Computed values

At the r2SCAN+U level, Bi2CoMnO6 (space group C2/c) shows a magnetic moment per atom of 0.6 Bohr magnetons per atom.
At the r2SCAN+rVV10 level, the (0 1 0) surface of LiAsSe₂ (space group Cc) shows a surface energy σ of 0.3 J/m².
At the r²SCAN level, LiMn₂Pd₃ (space group Pmma) shows a magnetic moment per atom of 0.0 Bohr magnetons per atom.
According to r²SCAN, HfZr₃Os₃Si₂ (space group P6̄2m) has a formation energy from the elements of -0.7 eV atom⁻¹.
At the DD-RSH-CAM with spin-orbit coupling level, ordered Zr₀.₅Ti₀.₅S₃ (space group Pm) shows a theoretical bandgap of 1.7 eV.
According to r2SCAN+rVV10, SrLa₃SbSe₄ (space group R3) has a formation energy from the elements of -2.1 eV atom⁻¹.
At the r2SCAN+rVV10 level, Mg₂Ga₂PN₅ (space group P2₁) shows an atomic volume of 11 Å³/atom.
According to r2SCAN+rVV10, SnMoO₃ (space group P1̄) has a theoretical bandgap of 0.0 eV.
At the r2SCAN+rVV10 level, CuGe₂O₅ (space group Pmma) shows a maximum local magnetic moment of 0.70 μB, a saturation magnetization of 0.00 T and an E(lowest non-FM order) − E(FM) of -30 meV per magnetic atom.
According to r2SCAN+U, LuCu₇O₁₂ (space group Im3̄) has a formation energy from the elements of -1.0 eV atom⁻¹.
According to r2SCAN+U, BaMgVF₆ (space group Cccm) has an atomic volume of 15 Å³/atom.
According to r²SCAN, CaMgCoSnS4 (space group Pm) has a formation energy from the elements of -1.2 eV atom⁻¹.
At the HSEsol level, LiGaSiSe₄ (space group I4̄) shows a theoretical smallest valence-to-conduction band separation at the same k-point of 3.79 eV, a theoretical band gap with SOC of 3.67 eV, a crystal density of 4.14 g/cm3 and an energy relative to competing phases of 5 meV atom⁻¹.
At the the learned potential PET-MAD, at its own relaxed structure and not DFT's level, Ba₃RuP₃ (space group R3m) shows a MLIP-relaxed volume of 28.62 Å³/atom, a ML-potential energy of formation for structures optimised with the same potential of -0.777 eV atom⁻¹ and a formation energy with respect to competing phases, with relaxations and energies from the same ML interatomic potential of 447 meV atom⁻¹.
According to r²SCAN, the (1 0 2) surface of Ba₄Mn₂TiSnO₁₁ (space group P4₂/mmc) (remark: may be polar) has a surface energy σ of 1.0 J/m².
At the r2SCAN+rVV10 level, CaYTe₂ (space group P6₃/mmc) shows a formation energy from the elements of -1.7 eV atom⁻¹.